Within r2SCAN+rVV10//rev-vdW-DF2, the elementary step Ir(cyclo[C(CH2)CHCHCHCH])(COD)* → Ir(COD)* + cyclo[C(CH2)CHCHCHCH]* over Ir(100) (cod: 1,5-cyclooctadiene) (remark: the same calculation in rev-vdW-DF2 missed its lab check; an adsorbate's ring lies on the surface, and has nearly left its metal) is found to have an energy barrier for the surface reaction from the adsorbed initial state of 0.59 eV.

Within RPBE//rev-vdW-DF2, cleavage of CCHCHCHC* into CCHCHCC* + H* on a D0₂₃ ZrAl3(110) slab terminated by Al is found to have an energy barrier for the surface reaction from the adsorbed initial state of 1.18 eV.